{"formula": "interstitial In near a-SiO2 on a-InGaZnO4, model 2", "case": "3.7 Å from interface 2 in a-SiO2, bonded to 4 O for q = +3 and to 1 O for q = +1", "xc": "TASK", "remark": "one site in one model; one charge is only metastable; includes a wider rearrangement of the stack; not converged with the cell's size; an unsure charge correction; the same calculation in HSE06 missed its lab check", "trap energy ET − EV for the +3/+2 transition, with respect to the a-InGaZnO4 valence band [eV]": 2.57}
{"formula": "N on O's site near the interface of amorphous Al2O3 on amorphous InGaZnO4", "case": "5.2 Å into the amorphous Al2O3 from interface 2, at a site bonded to 3 Al", "xc": "r2SCAN meta-GGA", "remark": "one site in one model; a metastable level in HSE06; the glass itself may hold the carrier; includes a wider rearrangement of the stack; not converged with the cell's size; an unsure charge correction; the same calculation in HSE06 missed its lab check", "trap energy ET − EV for the +3/+2 transition, with respect to the a-InGaZnO4 valence band [eV]": 0.94}
{"formula": "V_O with added S near the a-HfO2/a-InGaZnO4 interface", "case": "within non-crystalline InGaZnO4, 0.8 Å from interface no. 1", "xc": "HSE06 hybrid DFT", "remark": "one site in one model; a metastable level; the glass itself may hold the carrier; the passivant doesn't stay bonded at the defect; includes a wider rearrangement of the stack; an unsure charge correction; this method missed its lab check", "trap energy ET − EV for the +6/+5 transition, with respect to the a-InGaZnO4 valence band [eV]": 2.20}